Computed values

crystal, symmetry, case, method, remark, result
Ga3ZnAu4Ba2, C222, "Pb(Ga) center (4-fold site), sublattice concentration 1/9", optPBE-vdW, doubtful: it includes the strain energy of another functional's geometry, substitutional energy 0.32 eV
Sc5TeSe5, P-1, "Br(Se) center (site 3 of 3), sublattice concentration 1/15", r2SCAN, -, substitutional energy 0.80 eV
BaIn2S2Se2, Cccm, "As substituting for S, 1 in 8", MACE-MPA-0+D3(BJ) (machine-learned potential), -, substitutional energy 2.09 eV
AuCo4Zr, F-43m, "Vac(Zr)^0 center, 24-atom supercell, referenced to the pure elements", HSE06, doubtful: it includes the strain energy of another functional's geometry, energy of formation 2.64 eV